Computed values

Compound & Space group & System & Functional & Remark & Result \\
\hline
SiC & - & Ga migration by the interstitial mechanism, 4H, charge +1 & RPA+ on r²SCAN's orbitals & this method missed its lab check & (0 0 1) in-plane migration barrier 1.76 eV \\
bulk 2H-WSe2 & P63/mmc & interstitial germanium diffusion, net charge 0, unpaired electrons: 2 & r2SCAN & r2SCAN's barrier changed by -0.14 eV from the smaller supercell to the larger, so it may not be converged in the cell's size; If the spin changes on the way, to 0 unpaired electrons, the barrier in r2SCAN could be as low as 0.63 eV; If the spin changes on the way, to 0 unpaired electrons, the barrier in HSE06 could be as low as 0.56 eV & energy barrier for migration within the (0 0 1) plane 0.78 eV; three-dimensional diffusion barrier (upper limit) 2.39 eV \\
rutile TiO2 & - & interstitial hydrogen diffusion, singly positive & HSE06 & The test that the top is a first-order saddle didn't settle; this method missed its lab check & migration energy along the [0 0 1] direction 0.73 eV \\
zinc-blende GaP & - & interstitial indium diffusion, singly positive & RPA+ on HSE06's orbitals & - & migration energy Em for 3D transport 1.10 eV \\
CaSn4Se5 & Immm & Ca migration by the vacancy mechanism, charge: 2, path: the easiest & r²SCAN+rVV10 on a learned potential's paths & - & diffusion barrier 1.20 eV \\
BaPd2InGa & P4/nmm & interstitial palladium diffusion, path: the easiest & r²SCAN on a learned potential's paths & - & diffusion barrier 0.43 eV \\
SiGe & - & H migration by the interstitial mechanism, ordered zinc-blende, charge +1 & RPA+ on HSE06's orbitals & - & migration energy Em for 3D transport 0.63 eV \\
zinc-blende ZnTe & - & interstitial tantalum diffusion, doubly positive, unpaired electrons: 3 & RPA+ on HSE06's orbitals & The search reached its limit of time before it had tried every likely hop, so a lower path is likelier than usual; If the spin changes on the way, to 1 unpaired electrons, the barrier in r2SCAN could be as low as 1.74 eV; this method missed its lab check & migration energy Em for 3D transport 2.03 eV \\
orthorhombic YF3 & Pnma & interstitial potassium diffusion, singly positive & r2SCAN & - & migration energy along [0 1 0] 0.54 eV; three-dimensional diffusion barrier (upper limit) 1.40 eV \\
β-Ga2O3 & - & interstitial arsenic diffusion, net charge +5 & RPA+ on r²SCAN's orbitals & r2SCAN's barrier changed by +0.31 eV from the smaller supercell to the larger, so it may not be converged in the cell's size; In r2SCAN a form with the displaced host atom further from the guest, or the host further rearranged, lies up to 0.4 eV below the lowest compact form; this method missed its lab check & migration energy along the [0 0 1] direction 1.38 eV \\
KC6O3NH2Cl2 & P-1 & interstitial potassium diffusion, ion charge: 1, path: the easiest & HSE06 on a learned potential's paths & - & diffusion barrier 0.46 eV \\
α-quartz SiO2 & - & interstitial phosphorus diffusion, singly negative & r2SCAN & this method missed its lab check & migration energy along the [0 0 1] direction 1.36 eV \\
wurtzite BeO & - & oxygen vacancy diffusion, doubly positive & r2SCAN & not checked against measurements & migration barrier for a nearest-neighbor hop of 2.68 Å 2.24 eV \\
zinc-blende CdTe & - & interstitial palladium diffusion, net charge 0 & RPA+ on HSE06's orbitals & this method missed its lab check & migration energy Em for 3D transport 0.35 eV \\
KH & - & K migration by the vacancy mechanism, rock-salt, charge -1 & RPA+ on r²SCAN's orbitals & - & migration barrier for a nearest-neighbor hop of 4.00 Å 0.50 eV \\
Al2O3 & - & Hf migration by the interstitial mechanism, corundum, charge +4 & RPA+ on HSE06's orbitals & 1 of the search's elastic bands or relaxations gave no result, which could hide a lower path; r2SCAN's value in the smaller cell, where this and the later corrections are taken, differs from the larger cell's by 0.27 eV; this method missed its lab check & migration energy Em for 3D transport 4.44 eV \\
hexagonal BN & - & interstitial potassium diffusion, singly positive & RPA+ on r²SCAN's orbitals & this method missed its lab check & (0 0 1) in-plane migration barrier 0.14 eV \\
diamond-cubic Si & - & interstitial zinc diffusion, net charge 0 & r2SCAN & - & migration energy Em for 3D transport 0.89 eV \\
diamond-cubic Ge & Fd-3m & interstitial fluorine diffusion, singly negative & r2SCAN & - & migration barrier for 3D percolation 0.66 eV \\
wurtzite GaN & - & V_{Ga}-mediated Sn_{Ga} diffusion, doubly negative & RPA+ on r²SCAN's orbitals & this method missed its lab check & (0 0 1) in-plane migration barrier 2.44 eV \\
rock-salt TaC & Fm-3m & V_{Ta}-mediated Ti_{Ta} diffusion & r2SCAN & The lowest form has the vacancy as far from the guest as the definition allows, so they may repel, and be kept together only by the definition & migration barrier for 3D percolation 5.32 eV; energy of the highest saddle point for an impurity jump 4.54 eV \\
bixbyite In2O3 & - & indium vacancy diffusion, triply negative & RPA+ on r²SCAN's orbitals & not checked against measurements & migration barrier for a nearest-neighbor hop of 3.36 Å 2.29 eV \\
polar orthorhombic HfO2 & Pca21 & V_{Hf}-mediated In_{Hf} diffusion, net charge -5 & r2SCAN & The guest and the vacancy have formal charges of one sign, so they may repel, and be kept together only by the definition; The r2SCAN search in 96 sites also met a path whose top is at only about 2.2 eV & energy barrier for migration within the (0 1 0) plane 2.73 eV; energy of the highest saddle point for an impurity jump 2.58 eV; three-dimensional diffusion barrier (upper limit) 3.95 eV \\
zinc-blende GaAs & - & interstitial nitrogen diffusion, singly negative & r2SCAN & - & migration energy Em for 3D transport 1.61 eV \\